formula	space group	system	theory	remark	result
4H-SiC	P63mc	interstitial Ti, net spin 3 μB at charge +1 and 2 μB at charge 0	HSE06	the spin is unsure; such values missed their lab check	spectral width of the emission at T = 0 K (h⁺ capture, initial q = 0) 0.35 eV
Si (elemental silicon)	-	Fe-H pair (Feᵢ–Hᵢ), N↑ − N↓ equivalent to 2 μB at q = +1 and 3 μB at q = 0, higher-lying local minimum at q = +1	HSE06	such values missed their lab check	0 K emission peak width (FWHM) for capture of a CBM electron by the +1 charge state 0.11 eV
GaN (gallium(III) nitride)	-	Ga vacancy defect, total magnetic moment 2 μB for q = -1 and 1 μB for q = -2	DD-r2SCAN	such values missed their lab check	0 K emission peak width (FWHM) for capture of a CBM electron by the -1 charge state 0.41 eV; spectral width of the emission at T = 0 K (h⁺ capture, initial q = -2) 0.37 eV
quartz (silicon dioxide)	P3₂21, #154	oxygen–silicon divacancy (Vac_O–Vac_Si), N↑ − N↓ equivalent to 0 μB at q = +2 and 1 μB at q = +1, higher-lying local minimum at q = +1	DD-r2SCAN	one charge is never the lowest (negative U); such values missed their lab check	0 K emission peak width (FWHM) for capture of a CBM electron by the +2 charge state 0.77 eV; spectral width of the emission at T = 0 K (h⁺ capture, initial q = +1) 0.75 eV
monoclinic HfO2	P21/c	vacancy of O, on the O site with 4 Hf neighbours at a mean 2.20 Å, net spin 1 μB at charge -1 and 2 μB at charge -2	HSE06	the spin is unsure; the host also self-traps holes; such values missed their lab check	spectral width of the emission at T = 0 K (h⁺ capture, initial q = -2) 0.44 eV
beta-Si3N4	P63/m	Si on N's site next to a vacancy of N, on the N site with 3 Si neighbours at a mean 1.74 Å and the N site with 3 Si neighbours at a mean 1.74 Å, net spin 1 μB at charge -1 and 0 μB at charge -2	r²SCAN	one charge is never the lowest (negative U); such values missed their lab check	0 K emission peak width (FWHM) for capture of a CBM electron by the -1 charge state 0.49 eV; spectral width of the emission at T = 0 K (h⁺ capture, initial q = -2) 0.52 eV
Ge (germanium)	-	substitutional Os atom, total magnetic moment 0 μB for q = 0 and 1 μB for q = -1	HISS	such values missed their lab check	spectral width of the emission at T = 0 K (h⁺ capture, initial q = -1) 0.09 eV
monoclinic gallia	-	Cr atom occupying a Ga lattice site, Ga site surrounded by 6 O atoms averaging 2.00 Å away, m_tot(q = +2) = 1 μB, m_tot(q = +1) = 2 μB, q = +2 not in its ground-state configuration	HISS	may be a broken-symmetry spin state; such values missed their lab check	0 K emission peak width (FWHM) for capture of a CBM electron by the +2 charge state 0.60 eV
HfZrO₄ (hafnium zirconate)	Pc, #7	W atom occupying a Hf lattice site, total magnetic moment 3 μB for q = -1 and 2 μB for q = -2	HSE06	one charge is never the lowest (negative U); the host also self-traps holes; such values missed their lab check	spectral width of the emission at T = 0 K (h⁺ capture, initial q = -2) 0.50 eV
α-aluminium oxide	-	Rh atom occupying an Al lattice site, total magnetic moment 1 μB for q = +1 and 0 μB for q = 0	HSE06	such values missed their lab check	0 K emission peak width (FWHM) for capture of a CBM electron by the +1 charge state 0.71 eV
baddeleyite (zirconium oxide)	-	Hg atom occupying a Zr lattice site, N↑ − N↓ equivalent to 1 μB at q = +1 and 0 μB at q = 0, higher-lying local minimum at q = +1	HSE06	such values missed their lab check	0 K emission peak width (FWHM) for capture of a CBM electron by the +1 charge state 0.51 eV
zinc-blende SiGe	-	interstitial vanadium atom, chemically ordered alloy, total spin moment of 3 μ_B in the +2 charge state and 4 μ_B in the +1 charge state	HSE06	such values missed their lab check	0 K emission peak width (FWHM) for capture of a CBM electron by the +2 charge state 0.04 eV; spectral width of the emission at T = 0 K (h⁺ capture, initial q = +1) 0.04 eV